low-density a-InGaZnO4 (ρ = 4.75 g/cm³), O atom (bonded to 1 In, 1 Ga and 1 Zn at 1.85 to 2.19 Å), no defects, quench #1 by r²SCAN (remark: such values missed their lab check; a learned potential made the glass) → C_Q (e²qQ/h) of ¹⁷O 4.64 MHz, EFG tensor asymmetry 0.31